Simulation summary

Within r2SCAN+rVV10, the GaAs(110) surface carrying 3.0 adsorbed chlorine atoms per nm², with no adsorbates beforehand (1.35 nm² surface cell) (remark: a rebuilt layer, which a real surface needn't reach; from a provisional projection) is found to have a ⟨ICOHP⟩ of intact Ga–As back bonds, before modification, surface Ga sites taking up 1 added Cl of -5.27 eV and a final-state average ICOHP of the unbroken back bonds to As of surface Ga atoms having 1 added Cl neighbours of -4.72 eV.